Crystal; Symmetry; Case; Method; Result
ordered Cd0.75Hg0.25Te(11-20) surface; P3m1, trigonal; film thickness 6.9 Å; r2SCAN meta-GGA; ionisation energy 5.61 eV
HfZnAl2; P4/mmm; In substituting for Zn, 1 in 8; r2SCAN+SOC; mean density of states in a window of roughly ±0.4 eV centred on EF 0.242 states/eV per atom